NH<sub>2</sub>-terminated α-cristobalite SiO<sub>2</sub>(101) (4.9 NH<sub>2</sub>/nm²), reaction N-H* + HfCl4 → N-HfCl3* + HCl, cell footprint 1.63 nm², gas pressure set to 10 Pa; transition-state theory on rev-vdW-DF2//r2SCAN+rVV10 (remark: this method missed its lab check on sticking probabilities; the slab has a lower form; the surface is metastable, as it has a lower form); lg(r<sub>net</sub> / s⁻¹) per site, competing pathways excluded, T = 150 °C -0.4; lg(r<sub>net</sub> / s⁻¹) per site, competing pathways excluded, T = 250 °C 1.0; lg(r<sub>net</sub> / s⁻¹) per site, competing pathways excluded, T = 350 °C 0.6; lg(r<sub>net</sub> / s⁻¹) per site, competing pathways excluded, T = 450 °C 0.2
amorphous Si<sub>3</sub>N<sub>4</sub> surface with 4.3 NH<sub>2</sub> nm⁻² and 4.3 NH nm⁻², reaction N-H* + Ti(NMe2)4 → N-Ti(NMe2)3* + HNMe2 (Ti(NMe2)4 = tetrakis(dimethylamido)titanium) at a full inhibitor layer of acetylacetone (enol) (bound by Hacac + NH2* → C5H7O2* + NH3; 3.4 per nm²), cell footprint 1.16 nm², gas pressure set to 10 Pa; transition-state theory on optB88-vdW//r2SCAN+rVV10 (remark: not checked against measurements; from a constrained structure, not a true saddle; its edge-sharing tetrahedra may be unusually reactive; one patch of a glass that a learned potential made; the final products' energy is unknown; the slab has a lower form; with estimated vibrations); lg(r<sub>net</sub> / s⁻¹) per site, competing pathways excluded, T = 150 °C -78.7; lg(r<sub>net</sub> / s⁻¹) per site, competing pathways excluded, T = 250 °C -64.4; lg(r<sub>net</sub> / s⁻¹) per site, competing pathways excluded, T = 350 °C -54.7
amorphous HfO<sub>2</sub> with 6.7×10¹⁴ OH/cm², reaction AsH3 → AsH2* + H*, cell footprint 1.19 nm², gas pressure set to 10 Pa; transition-state theory on HSE06-D3(BJ)//r2SCAN+rVV10 (remark: r2SCAN+rVV10 missed its lab check on sticking probabilities; one patch of a glass that a learned potential made; the product can fall back, so it assumes a further step that takes 1 s; with estimated vibrations); lg(r<sub>net</sub> / s⁻¹) per site, competing pathways excluded, T = 150 °C -27.3; lg(r<sub>net</sub> / s⁻¹) per site, competing pathways excluded, T = 250 °C -24.4; lg(r<sub>net</sub> / s⁻¹) per site, competing pathways excluded, T = 350 °C -22.3; lg(r<sub>net</sub> / s⁻¹) per site, competing pathways excluded, T = 450 °C -20.9
clean (0001) surface of ruthenium, reaction HfCp2Cl2 → C10H9Cl2Hf* + H* (by C-H scission; HfCp2Cl2 = dichlorobis(cyclopentadienyl)hafnium) at a full inhibitor layer of acetic acid (bound by AcOH → C2H3O2* + ½ H2; 7.6 per nm²), cell footprint 1.57 nm², gas pressure set to 10 Pa; transition-state theory on rev-vdW-DF2//r2SCAN+rVV10 (remark: not checked against measurements; a surface atom is drawn up, over an unknown barrier; from a constrained structure, not a true saddle; the final products' energy is unknown; with estimated vibrations); lg(r<sub>net</sub> / s⁻¹) per site, competing pathways excluded, T = 150 °C -69.6; lg(r<sub>net</sub> / s⁻¹) per site, competing pathways excluded, T = 250 °C -56.6; lg(r<sub>net</sub> / s⁻¹) per site, competing pathways excluded, T = 350 °C -47.8
amorphous Al<sub>2</sub>O<sub>3</sub> with 7.2×10¹⁴ OH/cm², reaction O-H* + MoCp2H2 → O-MoH2(C5H5)* + CpH (MoCp2H2 = bis(cyclopentadienyl)dihydridomolybdenum) at a full inhibitor layer of (dimethylamino)trimethylsilane (bound by SiMe3(NMe2) + H* → SiC3H9* + C2H7N; 2.7 per nm²), cell footprint 1.11 nm², gas pressure set to 10 Pa; transition-state theory on HSE06-D3(BJ)//r2SCAN+rVV10 (remark: not checked against measurements; from a constrained structure, not a true saddle; one patch of a glass that a learned potential made; the final products' energy is unknown; the slab has a lower form; with estimated vibrations); lg(r<sub>net</sub> / s⁻¹) per site, competing pathways excluded, T = 150 °C -48.9; lg(r<sub>net</sub> / s⁻¹) per site, competing pathways excluded, T = 250 °C -39.7; lg(r<sub>net</sub> / s⁻¹) per site, competing pathways excluded, T = 350 °C -33.5
TiN (100), bare, reaction Ru(tmm)(CO)3 → Ru(tmm)(CO)2* + CO* (Ru(tmm)(CO)3 = tricarbonyl(trimethylenemethane)ruthenium) at a full inhibitor layer of acetic acid (bound by AcOH → C2H3O2* + ½ H2; 5.6 per nm²), cell footprint 1.78 nm², gas pressure set to 10 Pa; transition-state theory on optB88-vdW//r2SCAN+rVV10 (remark: not checked against measurements; from a constrained structure, not a true saddle; its electronic state is in doubt; the final products' energy is unknown; with estimated vibrations); lg(r<sub>net</sub> / s⁻¹) per site, competing pathways excluded, T = 150 °C -35.8; lg(r<sub>net</sub> / s⁻¹) per site, competing pathways excluded, T = 250 °C -29.5; lg(r<sub>net</sub> / s⁻¹) per site, competing pathways excluded, T = 350 °C -25.1
bare W(110), reaction SiMe3Cl → SiC3H9* + Cl* (SiMe3Cl = chlorotrimethylsilane), 1.13 nm² cell, gas at 10 Pa; transition-state theory on rev-vdW-DF2//r2SCAN+rVV10 (remark: this method missed its lab check on sticking probabilities; with estimated vibrations); lg(r<sub>net</sub> / s⁻¹) per site, competing pathways excluded, T = 150 °C 1.6; lg(r<sub>net</sub> / s⁻¹) per site, competing pathways excluded, T = 250 °C 1.3; lg(r<sub>net</sub> / s⁻¹) per site, competing pathways excluded, T = 350 °C 1.1; lg(r<sub>net</sub> / s⁻¹) per site, competing pathways excluded, T = 450 °C 0.5